Calculated properties

formula	space group	functional	remark	result
ScMgAu	P-62m	r2SCAN	-	C11 110 GPa; C12 73.3 GPa; C13 79.1 GPa; C33 93.5 GPa; C44 48.7 GPa
C23H34O3	P1	r²SCAN+rVV10	-	C45 -2.2 GPa; C46 -1.1 GPa; C56 0.0 GPa
Al1 Ga2 Y2	C2/m	r2SCAN	-	C46 -1.2 GPa
Co1 Sb2 Ti5	I4/mcm	r2SCAN	-	C11 223 GPa; C12 82.4 GPa; C13 68.9 GPa; C33 182 GPa; C44 41.2 GPa; C66 79.0 GPa
Ga6 Sn2 Zn1	C2/m	r2SCAN	-	C46 -2.5 GPa
Sr2GeF8	C2/m	r2SCAN	elastically unstable	C11 133 GPa; C12 14.9 GPa; C13 58.7 GPa; C22 115 GPa; C23 25.2 GPa; C33 129 GPa
F6 Ir1 Sr1	R-3	r2SCAN	-	C11 17.8 GPa; C12 6.5 GPa; C13 11.6 GPa; C33 34.6 GPa; C44 16.8 GPa; C14 -6.9 GPa
Pb2 Pd3 Se2	R-3m	r2SCAN	-	C11 78.4 GPa; C12 50.8 GPa; C13 53.6 GPa; C33 117 GPa; C44 25.9 GPa; C14 -4.5 GPa
C12H12BiCl3N2	P-1	r²SCAN+rVV10	-	C44 1.5 GPa; C55 2.4 GPa; C66 30.8 GPa; C14 0.3 GPa; C15 0.7 GPa; C16 31.8 GPa
LaPd3Rh4O12	Im-3	r2SCAN	-	C11 364 GPa; C12 175 GPa; C44 85.7 GPa
Al1 In2 N3	Cmc2_1	r2SCAN	-	C11 280 GPa; C12 121 GPa; C13 97.1 GPa; C22 273 GPa; C23 98.8 GPa; C33 275 GPa
post-perovskite CaPtO3	-	r2SCAN	-	C44 71.8 GPa; C55 50.6 GPa; C66 93.0 GPa
RhNbO4	P2/c	r2SCAN	-	C46 43.5 GPa
Ga1 O6 Rh3	P2/m	r2SCAN	-	C44 52.3 GPa; C55 73.0 GPa; C66 60.9 GPa; C15 -19.7 GPa; C25 -8.1 GPa; C35 -3.6 GPa
Cl7 Se1 Ti3	P3	r²SCAN+U+rVV10	-	C11 60.8 GPa; C12 15.6 GPa; C13 5.4 GPa; C33 25.2 GPa; C44 5.1 GPa; C14 0.1 GPa
Ir1 O3 Sr1	C2/c	r2SCAN	elastically unstable	C44 -15.5 GPa; C55 48.9 GPa; C66 31.5 GPa; C15 12.6 GPa; C25 7.5 GPa; C35 4.5 GPa
La2 Mo2 N5	P4/mmm	r2SCAN	-	C11 421 GPa; C12 176 GPa; C13 99.1 GPa; C33 279 GPa; C44 75.0 GPa; C66 144 GPa
Y2PtSi	Amm2	r2SCAN	-	C44 37.9 GPa; C55 58.0 GPa; C66 61.2 GPa
Ca3AuZn2	P4/mmm	r2SCAN	-	C11 62.8 GPa; C12 33.6 GPa; C13 31.3 GPa; C33 61.1 GPa; C44 26.7 GPa; C66 28.7 GPa
Ga2 Sn4 Sr3	C2/m	r2SCAN	-	C44 22.8 GPa; C55 21.8 GPa; C66 31.4 GPa; C15 3.8 GPa; C25 -5.9 GPa; C35 -5.5 GPa
Rh12Ir3Pt	P4/mmm	r2SCAN	-	C11 475 GPa; C12 214 GPa; C13 212 GPa; C33 473 GPa; C44 201 GPa; C66 206 GPa
C13H11ClO3	P2_1	r²SCAN+rVV10	-	C44 12.6 GPa; C55 9.6 GPa; C66 4.8 GPa; C15 3.7 GPa; C25 -2.0 GPa; C35 1.8 GPa
O4 S1 Zn1	I-4	r2SCAN	-	C11 33.1 GPa; C12 2.2 GPa; C13 18.7 GPa; C33 34.1 GPa; C44 12.8 GPa; C66 9.7 GPa
Ge1 K4 P4 S12	C2/c	r²SCAN+rVV10	-	C11 24.4 GPa; C12 8.8 GPa; C13 8.7 GPa; C22 24.3 GPa; C23 12.5 GPa; C33 41.4 GPa
Ca1 Ge2 O7 V1	C2	r²SCAN+U	-	C44 52.3 GPa; C55 81.1 GPa; C66 60.9 GPa; C15 3.4 GPa; C25 32.2 GPa; C35 16.7 GPa
Ba3Al2S6	C2/c	r²SCAN+rVV10	-	C44 15.5 GPa; C55 20.7 GPa; C66 20.0 GPa; C15 -1.5 GPa; C25 0.5 GPa; C35 -1.3 GPa
Cs1 P1 S5 Zr1	P-1	r²SCAN+rVV10	-	C44 9.1 GPa; C55 6.2 GPa; C66 4.2 GPa; C14 3.2 GPa; C15 2.2 GPa; C16 2.9 GPa
Ir1 La1 Zn2	Cmcm	r2SCAN	-	C44 28.3 GPa; C55 61.2 GPa; C66 13.2 GPa
Bi1 Mg1 Rh2	I4/mmm	r2SCAN	-	C11 200 GPa; C12 99.7 GPa; C13 116 GPa; C33 189 GPa; C44 64.0 GPa; C66 88.0 GPa
KTb2CuS4	Cmcm	r2SCAN	-	C11 126 GPa; C12 34.6 GPa; C13 26.2 GPa; C22 86.3 GPa; C23 40.5 GPa; C33 109 GPa
Cu1 Ge1 Sc2	P2_1/m	r2SCAN	-	C11 178 GPa; C12 55.3 GPa; C13 62.0 GPa; C22 178 GPa; C23 72.4 GPa; C33 127 GPa
MnP2	Pnnm	r2SCAN	-	C44 58.1 GPa; C55 173 GPa; C66 141 GPa